{"compound": "initially bare MgO(100), then modified (O replaced by 2 F: 8.5 per nm²)", "system": "recoil ejection of MgF from the surface, kick along the outward normal to the group MgF as a whole with ligands that it shared with its neighbours, which has 3 Mg-F, 1 Mg-O and 1 F-Mg bonds to the surface and whose Mg is outermost, 1.41 nm² cell at 0 K, one trajectory after a recoil of 9.7 eV, the departing fragment being the kicked atoms with any ligands that hung on them, less any that have broken away", "method": "r²SCAN molecular dynamics", "maximum backward pull on the departing fragment [eV/Å]": 3.66, "height of the departing fragment above its starting position at the greatest restoring force [angstrom]": 1.13}